lithium magnesium nickel phosphide (Li2Mg4Ni9P3) (space group #166) by r2SCAN → ΔH_f -0.5 eV/atom
Ru-V-In compound Ru2VIn (space group #225) by r2SCAN → ΔH_f -0.2 eV/atom
barium nickel oxide (Ba4Ni3O9) (space group #44) by r²SCAN+U → ΔH_f -2.0 eV/atom
Sr2SeS (space group #141) by r²SCAN+rVV10 → ΔH_f -2.4 eV/atom
MnHfO3 (space group R32) by r2SCAN → ΔH_f -3.0 eV/atom
CH5PO (space group #12) by r²SCAN+rVV10 → ΔH_f -0.3 eV/atom
barium cobalt nitride (BaCoN) (space group #123) by r²SCAN+rVV10 → ΔH_f -0.6 eV/atom
thallium cobalt platinum oxide (TlCoPt3O8) (space group #166) by r²SCAN+rVV10 → ΔH_f -0.8 eV/atom
silver copper cobalt oxide (AgCu3Co4O12) (space group #204) by r2SCAN → ΔH_f -0.9 eV/atom
Zr-Ga compound ZrGa2 (space group #227) by r2SCAN → ΔH_f -0.5 eV/atom
cesium magnesium iron sulfide (CsMgFeS3) (space group #12) by r²SCAN+rVV10 → ΔH_f -1.1 eV/atom
Na2O2 (space group Pnma) by r2SCAN → ΔH_f -1.2 eV/atom [lab value: Na2O2 (P-62m): formation enthalpy = -504.6 kJ/mol (298 K)]
rubidium thallium chromium fluoride (Rb2TlCrF6) (space group #225) by r²SCAN+U → ΔH_f -2.9 eV/atom
La2TmMg (space group Fm-3m) by PBE → ΔH_f 0.0 eV/atom
NaCdAuO2 (space group C2/m) by r²SCAN+rVV10 → ΔH_f -1.1 eV/atom
Ba2SiO4 (space group #164) by r2SCAN → ΔH_f -3.2 eV/atom [lab value: Ba2SiO4 (Pnma): formation enthalpy = -2287.8 kJ/mol, or -3.3874 eV/atom (298 K)]
rubidium potassium magnesium fluoride (RbKMgF4) (space group #107) by PBE0 → ΔH_f -3.2 eV/atom
lithium nickel tungsten chloride (LiNiWCl6) (space group #17) by r²SCAN+U+rVV10 → ΔH_f -1.2 eV/atom
Rb3Co4O8 (space group C2) by r²SCAN+U → ΔH_f -1.3 eV/atom
CaLuScO4 (space group Pmc21) by r2SCAN → ΔH_f -3.7 eV/atom
MnSO4·H2O (space group C2/c) by r²SCAN+U → ΔH_f -1.6 eV/atom [lab value: formation enthalpy = -329 kcal/mol for MnSO4(H2O) (single crystal, 298 K, solution calorimetry)]
O2H4I3Cl (space group #6) by r²SCAN+D4 → ΔH_f -0.6 eV/atom
thorium manganese silicide (Th2MnSi5) (space group #38) by r2SCAN → ΔH_f -0.5 eV/atom
CsC2N3 (space group #46) by r2SCAN → ΔH_f -0.1 eV/atom
potassium thallium indium telluride (K2TlInTe4) (space group #121) by r²SCAN+rVV10 → ΔH_f -0.8 eV/atom
lithium silver cobalt oxide (LiAgCo2O4) (space group #194) by r²SCAN+U → ΔH_f -1.3 eV/atom
samarium chromium oxide (Sm2CrO6) (space group #15) by PBE → ΔH_f -2.8 eV/atom
sodium technetium oxide (Na2TcO4) (space group #227) by r2SCAN → ΔH_f -1.8 eV/atom
NaRhGe (space group P4/nmm) by r2SCAN → ΔH_f -0.5 eV/atom
Ba2Bi2O5 (space group P21/m) by HSE06 → ΔH_f -1.9 eV/atom
barium rhodium selenide (Ba3RhSe5) (space group #193), spin polarisation off by r2SCAN → ΔH_f -1.6 eV/atom
Sr-Ni compound SrNi5 (space group #147) by r2SCAN → ΔH_f 0.0 eV/atom